Computed values

1. SiOCH, modeled as methylated amorphous SiO2 with 2.8 Si-CH3 and 1.4 OH per nm², tetrakis(ethylmethylamido)hafnium adsorbed, 1.45 nm² periodic slab model: r²SCAN+rVV10 (remark: not checked against measurements; one patch of a glass that a learned potential made; the slab may have a lower form) molecular E_ads, negative for exothermic adsorption -1.09 eV